Computed values

| formula | space group | functional | elongation ratio of the Wulff shape | flatness of the equilibrium crystal habit | relative area of the most exposed facet family in the Wulff construction [%] | mean specific surface energy of the Wulff polyhedron [J/m²] | formation energy of a 5-nanometer particle [eV per atom] | particle sphericity from the Wulff construction |
|---|---|---|---|---|---|---|---|---|
| Hf4BN2 | Cmcm, #63 | r2SCAN | 1.02 | 1.02 | 36.6 | 2.19 | -1.093 | 0.93 |
| CuCd2AlSe4 | I-42m, #121 | r2SCAN+rVV10 | 1.1 | 1 | 41 | 0.55 | -0.611 | 0.93 |